DFT results

1. Zr4V3CrGe4 (space group C2/m): r²SCAN+rVV10 (remark: doubtful: the cell and its end members may not have kept one structure) energy of mixing from ZrVGe and ZrCrGe in the I4/mmm structure -12.76 meV/atom